## RbBe₂VF₈ in R-3, no. 148
r2SCAN+U results
magnitude of the Be quadrupole coupling constant: 0.526 MHz
highest nuclear quadrupole resonance frequency of beryllium: 0.263 MHz
electric field gradient Vzz at V: 8.14 ×10²¹ V/m²
η of the EFG at V: 0.00
magnitude of the V quadrupole coupling constant: 10.2 MHz
highest nuclear quadrupole resonance frequency of vanadium: 2.19 MHz

## Ba₈As₃NI₄ in R-3m, no. 166
r2SCAN+rVV10 results
electric field gradient Vzz at As: 3.00 ×10²¹ V/m²
η of the EFG at As: 0.92
magnitude of the As quadrupole coupling constant: 22.6 MHz
highest nuclear quadrupole resonance frequency of arsenic: 12.8 MHz
electric field gradient Vzz at N: 0.61 ×10²¹ V/m²
η of the EFG at N: 0.00

## Sc₆P₅Cl in C2/m, no. 12
DFT-r2SCAN results
imaginary part of the dielectric constant due to interband transitions at 3 eV: 11
imaginary part of the dielectric constant due to interband transitions at 5 eV: 8.1

## Y₂Cu₂Ag in Cmmm, no. 65
DFT-r2SCAN results
volume-normalised absorption cross-section of a small spherical particle in water over 400–700 nm: 29 μm²/μm³
volume-normalised absorption cross-section of a small spherical particle in water over 700–1350 nm: 4.6 μm²/μm³